C20H18I4N4O2 (space group P-1) by r2SCAN + SOC -> valence-band spin splitting 0.00 meV, spin-splitting coefficient α_VB 0.00 eV Å, spin-splitting energy ΔE (CB) 0.00 meV, k-linear conduction-band spin-splitting coefficient 0.00 eV Å
BiCa5Ga2 (space group I4/mcm, tetragonal) by r²SCAN -> gallium electric field gradient (V_zz) 4.90 ×10²¹ V/m², quadrupole asymmetry parameter for gallium 0.02, modulus of the gallium nuclear quadrupole coupling e²Qq/h 20.2 MHz, max. NQR freq. (Ga) 10.1 MHz, bismuth electric field gradient (V_zz) -2.50 ×10²¹ V/m², quadrupole asymmetry parameter for bismuth 0.00